According to MS-PBEl, neutral oxygen in an interstitial position (O_i) in Sc2Co3Pt [R-3m, rhombohedral] (24-atom simulation cell) has an average DOS within approximately ±0.4 eV of the Fermi level of 0.632 states/eV per atom, a spin polarisation near the Fermi level of -23.81 %, a total spin magnetic moment of the cell of 11.48 μB and a maximum site-projected spin moment of 1.330 μB.